DFT results

Crystal, Symmetry, Method, Result
C10H23N2O2PS2, P-1, r2SCAN+rVV10 shifted to the HSE06 gap, principal refractive index at 589 nm (33° from a) 1.57; refractive index n for 589 nm light polarised at 34° to the c axis 1.69; index of refraction at 589 nm along a principal axis tilted 46° from b 1.70
YSe, P63/mmc, r2SCAN, principal component of the electric field gradient at the yttrium site -1.66 ×10²¹ V/m²; quadrupole asymmetry parameter for yttrium 0.00